[DFT-r2SCAN] Na3B20 (space group #65): DOS near EF (about ±0.4 eV) = 0.085 states/eV per atom
[HISS] Cd4Se3Te (space group R3m), (11-20) surface, 6.6 Å film: calculated energy band gap = 2.56 eV
[DFT-r2SCAN] Pb2SnS3 (space group Pmmn), (100) surface, 12.4 Å film: valence band maximum below the vacuum level = 4.53 eV
[DFT-PBEsol] Ba2NbN3 (space group #15), neutral Nb vacancy defect (Vac_Nb), calculated in a cell of 24 atoms: net spin magnetic moment per cell = 5 Bohr magnetons, max. atomic spin moment ms = 1.232 Bohr magnetons
[DFT (LDA)] MgAg2SiTe2S2 (space group C2): me* = 0.14 m_e
[DFT-HSE06] ZrRu17 (space group C2/m), close pair: DOS near EF (about ±0.4 eV) = 0.672 states/eV per atom
[DFT-r2SCAN] MgGaAlSe2S2 (space group C2): hole eff. mass (directional harmonic avg.) = 1.159 m_e, polycrystalline shear modulus in the Voigt-Reuss-Hill approximation = 23.34 GPa, E_Hill = 59.16 GPa, νH = 0.268, longitudinal wave velocity of the polycrystalline aggregate = 4.632 km s⁻¹, transverse elastic wave velocity in the polycrystal = 2.610 km s⁻¹
[DFT-r2SCAN] BaPdCuSb2 (space group #129), neutral interstitial C atom (C_i), calculated in a cell of 30 atoms: DOS near EF (about ±0.4 eV) = 0.389 states/eV per atom